Computed values

RhCoCu2Al6 in P3m1; GGA-PBEsol; heat of formation -0.45 eV per atom
Cu2In2TeSeS2 in P1; LDA (remark: doubtful: it includes the strain energy of another functional's geometry); heat of formation -0.43 eV per atom
MoWTl2O8 in Immm; WC (remark: doubtful: it includes the strain energy of another functional's geometry); heat of formation -1.40 eV per atom
MnPd2O6 in P-31m; r²SCAN (remark: doubtful: it includes the strain energy of another functional's geometry); heat of formation -0.94 eV per atom
ZrNiGe in Pnma; GGA-PBEsol; heat of formation -0.87 eV per atom
Ti6SnGePt in P-6; LAK (remark: doubtful: it includes the strain energy of another functional's geometry); heat of formation -0.52 eV per atom
YSI in Pmmn, nanosheet, layer number N = 1; r²SCAN+D3(BJ); heat of formation -2.23 eV per atom
MgHgBeS3 in P3m1; r²SCAN; heat of formation -0.90 eV per atom